Simulation summary

compound; system; theory; static dielectric constant perpendicular to c at fixed strain; clamped static relative permittivity along the c axis
wurtzite Al0.83Sc0.17N with La on 8.33% of the cation sites; stress-free, one quasi-random Al36Sc8La4N48 cell; DFT-LDA; 10.75; 14.13